| crystal | functional | remark | per-path rate constant for interlayer exchange down the step at 25 °C [s⁻¹] | per-path rate constant for interlayer exchange down the step at 100 °C [s⁻¹] | per-path rate constant for interlayer exchange down the step at 250 °C [s⁻¹] | per-path rate constant for interlayer exchange down the step at 400 °C [s⁻¹] |
|---|---|---|---|---|---|---|
| a single Cu adatom at a close-packed step, with W in every second site of its edge, of Cu(100) | transition-state theory on RPBE with PBEsol's prefactor | the same calculation in r2SCAN+rVV10 missed its lab check on barriers; the added element's arrangement is assumed; the prefactor is assumed, and may be tenfold off | 1.1e+09 | 5.7e+09 | 3.6e+10 | 1e+11 |
| single Rh adatom at a B-type step on Rh(111) with 50% Sb in the edge row, at every other site | transition-state theory on RPBE with PBEsol's prefactor | the same calculation in r2SCAN+rVV10 missed its lab check on barriers; the adatom is metastable, as it's lower once it enters or rearranges the surface; the added element's arrangement is assumed; the prefactor is assumed, and may be tenfold off | 1.9e+07 | 2e+08 | 2.8e+09 | 1.2e+10 |